DFT results

compound & symmetry & method & formation enthalpy [eV atom⁻¹] & experiment \\
\hline
filled skutterudite SrRu$_{4}$As$_{12}$ & - & DFT-r2SCAN & -0.5 & - \\
SmCoSi & P4/nmm, no. 129 & DFT-r2SCAN & -0.7 & - \\
K$_{2}$Mo$_{2}$O$_{7}$ & C2/m, no. 12 & DFT-r2SCAN & -2.2 & - \\
La3Ni & Pnma & DFT-r2SCAN & -0.2 & formation enthalpy -52.1 kJ/mol \\